Calculated properties

LDA on r²SCAN+rVV10 geometries run on freestanding (101)-oriented rutile TiO₂ (P42/mnm) film 3 cation layers thick, adsorbate-free (remark: not checked against measurements; these methods wrongly put other TiO2 phases below rutile) finished: energy relative to bulk rutile (P42/mnm) = 777.0 meV per cation